## α-cristobalite SiO2(101) surface with a single-silanol density of 4.9 nm⁻², reaction O-TaCl4* + AlHMe2 → O-TaHCl3* + AlMe2Cl (ligand swap with a co-reactant; following O-H* + TaCl5 → O-TaCl4* + HCl; the grafted Ta is bonded to one O and one OH of the surface), 1.63 nm² supercell
r2SCAN+rVV10 results
length of the newly formed Ta-H bond in the product: 1.73 Å